| crystal | space group | functional | depth of the opposite-spin VBM below the overall VBM [eV] | opposite-spin conduction band edge above the CBM [eV] |
|---|---|---|---|---|
| LiTl2GdCl6 (lithium thallium gadolinium chloride) | P-1, No. 2 | r²SCAN+rVV10 | 0.01 | 0.41 |
| KVP4O12 | C2/m, No. 12 | r²SCAN+U | 1.55 | 1.24 |